Simulation summary

| formula | space group | case | functional | remark | maximum zone-center phonon frequency (no LO-TO splitting) [cm^-1] |
|---|---|---|---|---|---|
| PbS₃SnZn | P3m1 | - | PET-OMat-S (machine-learned potential) | doubtful: it relaxed to a cell whose proportions differ from the given one's by over 8%; without LO-TO splitting | 273 |
| Ga3AlN3P | P3m1 | - | HSE06 | without LO-TO splitting | 737 |
| Ca2OSe | I-42d | - | PBEsol | without LO-TO splitting | 429 |
| Al₄InSb₅ | Cm | in the GaAl₄Sb₅ lattice | r2SCAN | without LO-TO splitting | 333 |